DFT results

Formula; Symmetry; System; Theory; Remark; Mean electron mass [electron masses]
LiNb3O8; P21/c, no. 14; -; r2SCAN; doubtful: two programs disagree under PBEsol; 2.35
ZnHgSSe; P3m1, no. 156; (10-10) plane strained biaxially by -4.5%; vdW-DF-C09; -; 0.06
Ba3NiNb2O9; P-3m1; -2.25% uniaxial strain along [11-20], other dimensions held; r2SCAN; -; 1.15
2H-WSe2; -; shear strain of +1.12% between the [1-100] and [11-20] directions; mTASK; doubtful; 0.55
Cd3STe2; Imm2; on the lattice of Hg3STe2; r2SCAN; -; 0.10
CTe14; R-3m, no. 166; -; r2SCAN-L; -; 0.27
ordered W0.25Mo0.75Se2; P-6m2, no. 187; (0001) biaxial strain, ε_∥ = -3%, ε_⊥ = 0; MGGAC; -; 0.48
K4NaLiB2P4; Cm, no. 8; -; LDA; -; 0.88
C17H22O5S; P1; at 6 GPa; MGGAC; doubtful; 7.33
InGaSSe; -; nanosheet, both in-plane lattice constants changed by +0.75%; PBEsol; -; 0.30
NiCo2HfO6; R3, no. 146; -; HISS; -; 1.27
LiBi4Sb3O14; C2/c, no. 15; -; PBEsol; -; 0.69
MgGa2GeO6; R3; on the lattice of MgGa2SnO6; rSCAN; -; 0.26
Cu4Al2InBS8; C2, no. 5; -; PBEsol; -; 0.20
delafossite YCuO2; R-3m, no. 166; (0001) plane strained biaxially by +3%; PBEsol; -; 0.65
Fr2NaLiS2; P-4m2, no. 115; -; HSE06; -; 0.25